First-principles data

Si_i[0] in Ge1 Si7 (C2/m) (in the germanium-rich limit, using a cell of 48 atoms) was studied in r2SCAN (remark: doubtful: it includes the strain energy of another functional's geometry), where its defect formation energy equals 4.21 eV.
antiperovskite Cr3PtN was studied in WC (remark: not the ground state; doubtful), where its density of states within about 0.4 eV of the Fermi energy equals 1.249 states/eV per atom.
Cr_W (4-fold site) in lanthanum(III) tungstate (La2W3O12) (C2/c) (1-in-6 replacement) was studied in BLYP (remark: doubtful: it includes the strain energy of another functional's geometry), where its substitution energy E_sub equals 1.68 eV.
Ga1 K1 Te2 (C2/m) was studied in WC, where its density of states within about 0.4 eV of the Fermi energy equals 0.341 states/eV per atom.
Ag substituting for Pd (site 4 of 4) in YPd9In2 (P4/mmm) (1 in 18) was studied in r2SCAN+rVV10, where its density of states within about 0.4 eV of the Fermi energy equals 0.555 states/eV per atom.
Experimentally, bulk Cu3 Pt1 (ordered L1_2, Pm-3m) has a band gap of 0 eV (metallic, no gap). Within LDA, the (1 1 1) facet of Cu3 Pt1 (Pm-3m) (t_film = 8.5 Å) is found to have a theoretical bandgap energy of 0.00 eV.
Within HISS, NbPtGe (P-6m2) is found to have a density of states within about 0.4 eV of the Fermi energy of 0.480 states/eV per atom.
A neutral Br vacancy (site 2 of 2) in Na2PbMnBr6 (R3) (30-atom cell) was studied in PBEsol, where its theoretical widest DOS gap near the Fermi level EF equals 1.317 eV and its theoretical energy gap between occupied and unoccupied states equals 0.268 eV.
The (11-20) facet of Bi1 Sn2 Zn1 (R3m) (t_film = 8.7 Å) was studied in LDA (remark: doubtful), where its density of states within about 0.2 eV of the Fermi energy equals 0.438 states/eV per atom.
As1 O3 Sc1 (R3m) was studied in r2SCAN, where its volume per atom equals 14.5 A^3/atom.
Within SevenNet-l3i5 (machine-learned potential), Se1 Sn2 Te1 (P4/mmm) (remark: doubtful: the cell and its end members may not have kept one structure) is found to have an energy of mixing ΔE_mix (reference states: SnTe and SnSe, both in space group Fm-3m) of 27.99 meV per atom.
Te_S (site 2 of 4) in a sheet of Mo3 S4 Se4 Ta1 (1-in-12 replacement) was studied in vdW-DF-C09 (remark: doubtful), where its work function Φ equals 5.50 eV.
Within DD-r2SCANH, Ge3Si3N8 (P-6) is found to have a theoretical widest DOS gap near the Fermi level EF of 5.593 eV and a theoretical energy gap between occupied and unoccupied states of 5.593 eV.
Within DSH+SOC, As1 La3 Mg6 P8 Zn3 (P31m) (near configuration) is found to have a theoretical widest DOS gap near the Fermi level EF of 1.087 eV and a theoretical energy gap between occupied and unoccupied states of 1.087 eV.
Within LDA, Mg12 S10 Se1 Te1 (C2) (remark: doubtful: it includes the strain energy of another functional's geometry) is found to have a formation energy per atom of -1.35 eV per atom.
The (11-20) facet of Ba1 Rh2 Zn1 (R-3m) (t_film = 8.8 Å) was studied in LDA, where its work function Φ equals 3.62 eV.
Within r2SCAN, Al2 Ti3 (C2/m) is found to have a magnetic moment per atom of 0.28 Bohr magnetons per atom.
Within PBEsol+D3(BJ), the (1 0 1) facet of Ag1 Au2 Mg2 (P4/mbm) (t_film = 11.9 Å) is found to have a density of states within about 0.2 eV of the Fermi energy of 0.326 states/eV per atom.
Within PBEsol, the (11-20) facet of Cd1 Mg1 Te2 (R3m) (t_film = 6.9 Å) is found to have an IP of 5.45 eV.
YCuIn (P-62m) was studied in AM05 (remark: doubtful: it includes the strain energy of another functional's geometry), where its formation energy per atom equals -0.45 eV per atom.
K_Au[0] in Au1 K1 Rb1 Sb1 (Ama2) (32-atom cell, μi = μi(pure element)) was studied in HSE06 (remark: doubtful: it includes the strain energy of another functional's geometry), where its defect formation energy equals 1.31 eV.
Ag3 Au3 In1 Pd3 Sn5 (R3) was studied in r2SCAN+SOC (remark: doubtful: it includes the strain energy of another functional's geometry), where its energy of mixing ΔE_mix (reference states: PdAuAgSn2 and PdAuAgIn2, both in space group P3m1) equals -7.307 meV per atom.
Au1 Pd2 Pt1 (C2/m) was studied in PBEsol (remark: doubtful: it relaxed to a cell whose proportions differ from the given one's by over 8%), where its elastic constant C13 equals 161.4 GPa, its elastic constant C33 equals 315.7 GPa, its elastic constant C44 equals 44.51 GPa, its Hill-averaged Poisson ratio equals 0.383, its longitudinal wave velocity of the polycrystalline aggregate equals 4.200 km s⁻¹ and its polycrystalline shear wave velocity equals 1.832 km s⁻¹.
Within MACE-MPA-0 (machine-learned potential), Ni_Au in Au2 In3 Pt1 Sc3 (P31m) (1-in-6 replacement) is found to have a substitution energy E_sub of 0.73 eV.
In3BNP3 (Cm) was studied in PBEsol, where its volume per atom equals 18.5 A^3/atom.
Mg5 O6 Zn1 (Pmmm) was studied in r2SCAN, where its theoretical widest DOS gap near the Fermi level EF equals 4.134 eV and its theoretical energy gap between occupied and unoccupied states equals 4.134 eV.
A slab model of the (110) surface of Ag1 Hf1 Zr2 (thickness ≈ 9 Å, Ti substituted for the outermost Zr) was studied in HSE06, where its work function Φ equals 3.38 eV.
Within MACE-MPA-0 (machine-learned potential), Mo_Cu[0] in Al2 Cu1 Mo5 (P-4m2) (32-atom cell, μi = μi(pure element)) is found to have a defect formation energy of -1.22 eV.
IrPt8 (I4/mmm) was studied in WC, where its theoretical bandgap energy equals 0.00 eV.
Ga substituting for In in LaCuIn (P31m) (1 in 9) was studied in BEEF-vdW, where its density of states within about 0.4 eV of the Fermi energy equals 0.723 states/eV per atom.
Within HISS, Sn_Ca[0] in Ca1 Cu1 Sn1 (Pnma) (simulation box of 24 atoms) is found to have a density of states within about 0.4 eV of the Fermi energy of 0.348 states/eV per atom.
A neutral Cs vacancy in CsGaBr4 (Pnma) (24-atom cell, from the pure elements) was studied in LDA (remark: doubtful: it includes the strain energy of another functional's geometry), where its defect formation energy equals 5.43 eV.